## superlattice of alternating (110) layers of rock-salt MgO and ZnO, 2 and 2 cation planes in turn, stress-free, space group Pmmn, pseudocubic axes a ≤ b
r2SCAN+rVV10 results
remark: not checked against measurements
a: 4.226 angstrom
lattice parameter b: 4.226 angstrom
unit-cell dimension c: 4.220 angstrom
volume per f.u.: 18.84 Å^3
maximum deviation of the cell angles from 90°: 0.2 deg

## an interstitial O2 molecule in amorphous In-Ga-Zn oxide (In:Ga:Zn = 1:3:6), mean over sites beside voids
HSE06 results
remark: a learned potential made the glass; not checked against measurements; only 4 of 8 sites gave a value; it may sooner change its charge at most sites; a lower hop is often missed; one hop doesn't show how mobile it is; the sites that gave a value needn't be typical
barrier height of the easiest single hop of O₂ to a new site, charge state 0: 1.94 eV

## molybdenum mononitride (space group Pnma, No. 62), boron diffusing interstitially, stable configuration: substitutional B on the N sublattice plus the ejected N atom
RPBE on rescaled r2SCAN geometries results
remark: not checked against measurements
migration energy E_m within the (100) plane excluding ZPE: 1.31 eV
energy barrier to diffusion parallel to the (100) plane with zero-point vibrational energy from r2SCAN: 1.30 eV

## SiH₂I₂* → SiHI₂* + H* on a RuSi(110) slab (CsCl type, Ru/Si-terminated) with a preadsorbed Cl coverage of 7.2 nm⁻², supercell area of 0.97 nm²
r2SCAN+rVV10//rev-vdW-DF2 results
remark: the same calculation in rev-vdW-DF2 missed its lab check on clean surfaces' barriers; the layer rearranges into a higher form than its reference, and a lower one may exist; an adsorbed state may be short-lived; the surface itself rearranges
activation barrier relative to the adsorbed reactant: 1.02 eV

## bare Cu(110), ordered monolayer of the phosphonic acid C18H39O3P (R-PO(OH)2 → RPO3H* + ½ H2, R = octadecyl), 3.72 molecules per nm², 1 per cell
r2SCAN+rVV10 on rev-vdW-DF2 geometries results
remark: not checked against measurements; a thicker slab binds a little more weakly
per-molecule reaction energy ΔE_r (from the uncoated surface and gaseous reactant, ΔE_r < 0 favorable): -3.71 eV

## solid Ba(C5Me5)2(thf)2, 4 formula units per primitive cell of the C2/c molecular crystal
r2SCAN+rVV10//rev-vdW-DF2 results
remark: the same calculation in rev-vdW-DF2 missed its lab check on differences between like compounds; melting and decomposition are ignored
log₁₀(P_sat/Pa) at 25 °C: -13.4
log₁₀(P_sat/Pa) at 200 °C: -1.0
log₁₀(P_sat/Pa) at 250 °C: 1.0
log₁₀(P_sat/Pa) at 300 °C: 2.6
subl. temp. (VP = 1 mmHg): 557 K

## corundum (aluminium oxide), Oᵢ–Cl_O complex, charge 0, spin 1/2, about C1 symmetry, nucleus: Al with 7 O at 1.87 to 2.18 Å, 1.95 Å from the atom with the most spin
PBEsol on HSE06 geometries results
remark: this charge is never the stable one; the isotropic part lacks core polarization
isotropic ²⁷Al HFCC: -22.2 MHz
²⁷Al anisotropic hyperfine constant b (A∥ = a + 2b): -0.99 MHz

## an extra Mg atom in amorphous Y2O3, charge 0, mean over cells' lowest sites
r2SCAN+rVV10 on r2SCAN geometries results
remark: not checked against measurements; a learned potential made the glass; charge or spin leaves the guest in some cells
solution energy with bulk magnesium as the reference state: 0.20 eV
dissolution energy with respect to a free Mg atom: -1.62 eV

## carbon (space group Fd3̄m, No. 227), Ag_C, charge 0, spin 3/2, about Td symmetry, nucleus: C with 4 C at 1.49 to 1.56 Å, 2.58 Å from the atom with the most spin, mean of 12 alike
r2SCAN on HSE06 geometries results
integrated spin magnetization in the atom's Voronoi volume: 0.003 electrons

## m-zirconium oxide, Se_O, O site, CN = 4 (Zr), d_avg = 2.21 Å, M = 1 μB (q = +5), 0 μB (q = +4)
HSE06 results
remark: it has rearranged away from the named sites; one charge is never the lowest (negative U); an unsure charge correction; the host also self-traps holes; such energies were too low in their lab check
vertical photoionisation energy for hole release from charge state +5: 1.22 eV

## gas-phase dissociative ionization e⁻ + Ti(NMe2)2(OH) → Ti(NMe2)(OH) + NMe2⁺ (rearranged) + 2 e⁻
B2GP-PLYP-D3(BJ)//ωB97X-D3(BJ) results
remark: not checked against measurements
thermochemical reaction threshold ΔE(0 K): 9.35 eV

## gaseous CuC9H15N2, the monomer of Cu3(C9H15N2)3 (C9H15N2 has SMILES CC(C)c1cc(C(C)C)[n-]n1), from the solid, SG P21/c, 4 formula units in the primitive cell
rev-vdW-DF2 results
permanent dipole moment: 4.08 D

## single Pd atom adsorbed on Mo(211)
r2SCAN+rVV10 results
remark: the program warned about an electronic state; the slab's magnetism may be an artefact
ΔE for adatom–surface atom exchange: 1.021 eV

## vitreous MgAl₂O₄, one H2 molecule
transition-state theory on r2SCAN on r2SCAN+rVV10 geometries results
remark: not checked against measurements; a learned potential made the glass; uncertain by an order of magnitude or more; a real film may be far more permeable; in some cells a lower path may be missing
decadic logarithm of the gas permeability coefficient in mol/(m s Pa), low-concentration limit, 25 °C, median of 5 model cells: -48.7
decadic logarithm of the gas permeability coefficient in mol/(m s Pa), low-concentration limit, 200 °C, median of 5 model cells: -35.7
decadic logarithm of the gas permeability coefficient in mol/(m s Pa), low-concentration limit, 400 °C, median of 5 model cells: -29.1

## adsorbate-free wurtzite-structure ZnO(101̄0), ordered monolayer of the phosphonic acid C6H2F5O3P (R-PO(OH)2 → RPO3H* + H*, R = pentafluorophenyl, H* on a surface anion)
BEEF-vdW on rev-vdW-DF2 geometries results
remark: this kind of calculation missed its lab check; at one density or more, protons moved, so the layer isn't quite the equation's product
grafting density giving the lowest per-molecule energy (of 2.39, 2.98 and 3.98): 2.39 molecules/nm²

## a-InZnO (In:Zn = 1:1), In atom (bonded to 5 O; 3.08 Å from the defect) at interstitial H (charge -1; as a hydroxyl; nearest metals Zn at 2.4 Å, Zn at 2.5 Å, Zn at 2.8 Å, Zn at 2.8 Å and Zn at 2.8 Å)
r2SCAN results
remark: such values missed their lab check, which had only other elements; a learned potential made the glass; it may ionize in a larger cell; metals trap two of the electrons, and in HSE06 such forms are almost never as stable as charge +1
C_Q (e²qQ/h) of ¹¹⁵In: -175 MHz
asymmetry parameter of the nuclear quadrupole interaction: 0.80

## B diffusion in bulk hcp Ru
RPBE results
remark: the same calculation in r2SCAN missed its lab check
energy difference between substitutional B and the most stable state of B there: 1.10 eV
ΔE(B_i) relative to the most stable B state there: 0.00 eV

## trigonal α-quartz SiO₂ (0001), bare and siloxane-reconstructed, then loaded with HCl at 7.0 per square nanometre, recoil ejection of HCl from the surface, kick along the outward normal to the group HCl as a whole, which has no covalent bonds to the surface and whose Cl is outermost, 1.44 nm² cell at 0 K, one trajectory after a recoil of 0.1972 eV, the departing fragment being the kicked atoms with any ligands that hung on them, less any that have broken away
r2SCAN molecular dynamics results
remark: may be off, as the trajectory didn't conserve energy well
sum of the atomic-sphere magnetic moments of the departing fragment at 49.3 fs: 0.00 μB
sum of the atomic-sphere magnetic moments of the departing fragment at 100.3 fs: 0.00 μB
sum of the atomic-sphere magnetic moments of the departing fragment at 157.3 fs: 0.00 μB
sum of the atomic-sphere magnetic moments of the departing fragment at 226.3 fs: 0.00 μB
sum of the atomic-sphere magnetic moments of the departing fragment at 314.8 fs: 0.00 μB
sum of the atomic-sphere magnetic moments of the departing fragment at 403.3 fs: 0.00 μB

## bare Ag(111) surface, ordered monolayer of the phosphonic acid C12H11O3P (R-PO(OH)2 → RPO3H* + ½ H2, R = biphenyl-4-yl), coverage 3.97 molecules nm⁻², 2 per surface cell
optB88-vdW on rev-vdW-DF2 geometries results
remark: this kind of calculation missed its lab check; such changes were mostly too negative; noisy by about 0.05 eV
ΔWF upon coating: -0.63 eV

## a-InGaO (In:Ga = 1:2), O atom (neighbours Ga at 1.86 Å (which has 4 O), Ga at 1.89 Å (5 O), In at 2.10 Å (5 O); 2.72 Å from the defect) at an O vacancy (charge 0; the missing O was bonded to 2 Ga; nearest metals Ga at 1.6 Å, Ga at 1.7 Å, Ga at 2.6 Å, In at 3.3 Å and In at 3.5 Å)
r2SCAN results
remark: not checked against measurements; a learned potential made the glass; with the core hole its sign may differ
ΔE_B(O 1s, initial state) with respect to the pristine-film O average: 0.21 eV
O 1s binding energy shift in the initial-state approximation, relative to the same atom without the defect: 0.15 eV

## transition state of the gas-phase oxidative addition IrCp + CH4 → IrH(CH3)Cp, step 2 of 2 along the singlet reaction coordinate
ωB97X-D3(BJ) results
magnitude of ν_imag: 227 cm⁻¹
additional inter-reactant Ir–H bond distance: 1.97 angstrom
Ir-H MBO (additional reactant–reactant bond): 0.20
sum of Hirshfeld charges on the atoms of the first reactant: -0.13 e

## the gas-phase protolysis Ti(CH3)Cl3 + (CH3)3CNH2 → Ti((CH3)3CNH)(CH3)Cl2 + HCl
transition-state theory with Eckart tunneling on r2SCAN-D4//ωB97X-D3(BJ) results
remark: the same calculation in ωB97M-V missed its lab check on rates
log₁₀ of the second-order rate constant (cm³ molecule⁻¹ s⁻¹) in the infinite-pressure limit at 100 °C: -21.7
log₁₀ of the second-order rate constant (cm³ molecule⁻¹ s⁻¹) in the infinite-pressure limit at 200 °C: -20.3
log₁₀ of the second-order rate constant (cm³ molecule⁻¹ s⁻¹) in the infinite-pressure limit at 300 °C: -19.4
log₁₀ of the second-order rate constant (cm³ molecule⁻¹ s⁻¹) in the infinite-pressure limit at 400 °C: -18.7

## Zn₇MgSe₈ (space group F4̄3m, No. 216), Hᵢ, chemically ordered alloy, elemental reservoirs (Δμ_i = 0 for all species)
rev-vdW-DF2 with HSE06 band edges results
remark: a lower state may be missing; not checked against measurements
formation energy ΔE_f with the Fermi level at the center of the bandgap: 1.27 eV
lowest-formation-energy charge state at midgap: 1 e

## beta-Si3N4 (space group P63/m), Hf on Si's site next to a vacancy of N, charge -3, on the N site with 3 Si at 1.73 to 1.74 Å
r2SCAN results
remark: the vacancy's electrons may be shared out unevenly
mean Bader charge on 2 N atoms at 3.3 Å from the defect centre: -2.32 e
mean Bader charge on 2 N atoms at 3.4 Å from the defect centre: -2.31 e
Bader effective charge of an individual Si atom at a distance of 3.7 Å from the defect center: 3.08 e